Calculated properties

At the PBE0 level, Ga15CrSi16O48 (Cm) (remark: the magnetic order is undecided) shows a magnetic moment per atom of 0.04 Bohr magnetons per atom.
According to r2SCAN, GdCo2Ga (Pmma) (remark: the magnetic order is undecided) has a magnetic moment per atom of 1.08 Bohr magnetons per atom.
At the HSE06 level, Ca(SCN)2 (C2/c) shows a magnetic moment per atom of 0.00 Bohr magnetons per atom.
At the PBEsol level, Pt3In7 (Im-3m) shows a magnetic moment per atom of 0.00 Bohr magnetons per atom.